We ran r2SCAN on Ge4Pt3ScSr2 (space group P-4m2) and found that its occupation n_3d per Sc atom is 1.8, its centre of gravity of the occupied Sc 3d states with respect to the Fermi energy is -1.68 eV, its occupation n_5d per Pt atom is 9.0, its centre of gravity of the occupied Pt 5d states with respect to the Fermi energy is -3.58 eV, its occupation n_4s per Ge atom is 1.5 and its centre of gravity of the occupied Ge 4s states with respect to the Fermi energy is -8.60 eV.
When BaMgGaSn2 (space group I-4m2) is calculated with r2SCAN, the occupation n_5p per Ba atom is 6.0, the centre of gravity of the occupied Ba 5p states with respect to the Fermi energy is -14.16 eV, the occupation n_4s per Ga atom is 1.3, the centre of gravity of the occupied Ga 4s states with respect to the Fermi energy is -6.28 eV, the occupation n_4p per Ga atom is 2.3 and the centre of gravity of the occupied Ga 4p states with respect to the Fermi energy is -3.38 eV.